beta-Si<sub>3</sub>N<sub>4</sub> (P6<sub>3</sub>/m), Si-site vacancy (VSi), defect charge -2, at the N position coordinated by 3 silicon atoms at 1.73 Å by r²SCAN -> net Bader charge of one nitrogen atom located 2.8 Å from the center of the defect, for the higher-valued of 2 kinds of site there -1.56 e, 4-atom average of the N net atomic charge (Bader) at 2.9 Å from the defect center -2.31 e, 2-atom average of the N net atomic charge (Bader) at 3.2 Å from the defect center -2.32 e, 2-atom average of the Si net atomic charge (Bader) at 3.2 Å from the defect center 3.07 e, 2-atom average of the Si net atomic charge (Bader) at 4.1 Å from the defect center 3.07 e, N Bader charge (one atom, 4.6 Å from the defect center) -2.32 e
bare GaN(10-10), N atom (in C2H6N; bonded to 2 C, and to 2 Ga of the surface) of the adsorbed product of the step Hf(NMe2)4 → Hf(NMe2)3* + NMe2*, coverage 1.01 per nm² by r2SCAN on r2SCAN+rVV10 geometries (remark: the product may have lower forms) -> ground-state q<sub>Bader</sub>(N) -1.25 e, Bader charge on core-ionised N, counting the hole's positive charge -1.20 e, ΔN<sub>Bader</sub> of the adsorbate (core-hole state minus ground state, overestimates charge transfer) 0.36
AlN(0001), with NH2 on three in four of the top Al atoms and NH3 on the rest, surface N atom (bonded to 3 H and Al; accepting an H bond from N, donating an H bond to F, donating 2 H bonds to N; level with the adsorbate-free surface's top heavy atom) beside reacted HF (split into F (on Al) and H (on N)), coverage 1.00 per nm² by r2SCAN on r2SCAN+rVV10 geometries (remark: the slab has an unscreened polarization field; other products may be lower) -> ground-state q<sub>Bader</sub>(N) -1.52 e, Bader charge on core-ionised N, counting the hole's positive charge -1.42 e
bare monoclinic HfO2(-111), N atom (in C3H8N; bonded to 2 C, and to Hf of the surface) of the adsorbed product of the step Hf(NEtMe)4 → Hf(NEtMe)3* + NEtMe*, coverage 0.76 per nm² by r2SCAN on r2SCAN+rVV10 geometries (remark: the product may have lower forms) -> ground-state q<sub>Bader</sub>(N) -1.27 e, Bader charge on core-ionised N, counting the hole's positive charge -1.20 e, ΔN<sub>Bader</sub> of the adsorbate (core-hole state minus ground state, overestimates charge transfer) 0.29
amorphous SiO2 with 4.1 Si-CH3 per nm², N atom (in a molecule with no bond to the surface; bonded to 2 H and C) of intact adsorbed aniline, coverage 0.69 per nm² by r2SCAN on r2SCAN+rVV10 geometries (remark: one small patch, and a learned potential made the glass) -> ground-state q<sub>Bader</sub>(N) -1.28 e, Bader charge on core-ionised N, counting the hole's positive charge -1.28 e, ΔN<sub>Bader</sub> of the adsorbate (core-hole state minus ground state, overestimates charge transfer) 0.08
clean α-Al<sub>2</sub>O<sub>3</sub>(0001) surface, N atom (bonded to 2 C and W, and to Al of the surface; one of 2 alike) of intact adsorbed W(NtBu)2(NMe2)2, adsorbed at an areal density of 0.73/nm² by r2SCAN on r2SCAN+rVV10 geometries -> ground-state q<sub>Bader</sub>(N) -1.35 e, Bader charge on core-ionised N, counting the hole's positive charge -1.27 e, ΔN<sub>Bader</sub> of the adsorbate (core-hole state minus ground state, overestimates charge transfer) 0.17, initial-state ΔBE(N 1s) range across like atoms (max − min) 0.10 eV